Calculated properties

1. indium vanadium oxide In3VO7 (R3m): HSE06 computed energy gap 4.27 eV
2. cerium arsenide CeAs5 (P21/m), 4.5 GPa: HSE06 (remark: doubtful) spin polarization near the Fermi level 7.18 %
3. AgAlSe2 (P3m1): RPA@r2SCAN ΔEf -0.71 eV atom⁻¹
4. intermetallic Sc4MgZnGa2 (P4/mmm): SevenNet-0 (machine-learned potential) G_Hill 14.01 GPa, VRH Young's modulus 39.49 GPa, C11 93.22 GPa, C12 51.50 GPa, C13 70.40 GPa, C33 83.89 GPa